Ga2CS [P-4m2, No. 115]
functional: DFT (r2SCAN)
density: 4.822 g/cm³

CuAu2FrTe2 [C2/m, No. 12]
functional: DFT (r2SCAN)
density: 7.322 g/cm³
mean distance to the nearest neighbour: 2.828 Å
lattice constant a: 7.378 Å
lattice constant b: 7.655 Å
lattice constant c: 8.277 Å
β of the conventional cell: 114.8 °

Zn3Fe3RuOs2Ta3 [Imm2, No. 44]
functional: DFT (PBEsol)
density: 14.07 g/cm³
mean distance to the nearest neighbour: 2.601 Å
lattice constant a: 4.259 Å
lattice constant b: 12.78 Å
lattice constant c: 6.019 Å
mean distance from Ru to its 8 nearest neighbours: 2.599 Å

AgLiSe [F-43m, No. 216]
functional: DFT (PBEsol)
density: 5.626 g/cm³
mean distance to the nearest neighbour: 2.648 Å
lattice constant a: 6.116 Å
mean distance from the Se site to its 4 nearest neighbours: 2.648 Å

Be4Se3O [P-43m, No. 215]
functional: DFT (r2SCAN)
density: 4.234 g/cm³
mean distance to the nearest neighbour: 1.948 Å
lattice constant a: 4.839 Å
mean distance from Se to its 4 nearest neighbours: 2.218 Å
mean distance from O to its 4 nearest neighbours: 1.786 Å

W2ZrTa3 [P4/mmm, No. 123]
functional: DFT (r2SCAN)
density: 15.40 g/cm³
mean distance to the nearest neighbour: 2.806 Å
lattice constant a: 3.256 Å
lattice constant c: 10.18 Å
mean distance from the Zr site to its 8 nearest neighbours: 3.022 Å

Y6Cd2AlIn3 [I4mm]
functional: DFT (r2SCAN)
density: 6.045 g/cm³
mean distance to the nearest neighbour: 3.212 Å
lattice constant a: 5.244 Å
lattice constant c: 22.57 Å
mean distance from the Cd site to its 8 nearest neighbours: 3.218 Å

CdLa [Cmcm, No. 63]
functional: DFT (r2SCAN)
density: 6.901 g/cm³
mean distance to the nearest neighbour: 3.198 Å
lattice constant a: 3.723 Å
lattice constant b: 12.91 Å
lattice constant c: 5.034 Å
mean distance from the Cd site to its 2 nearest neighbours: 3.055 Å